Simulation summary

Experiment gives bulk In2S3 (β, tetragonal, spinel type, I41/amd) a smallest direct gap of 2.03 eV. GGA-PBEsol gives the (10-10) facet of indium(III) sulfide (In2S3) (space group R-3c, No. 167) (film thickness 5.7 Å) a calculated min. direct gap of 1.895 eV.
r²SCAN predicts that the (100) surface of Na4GaI5 (space group C2/m) (13.1 Å film) has a calculated min. direct gap of 3.394 eV.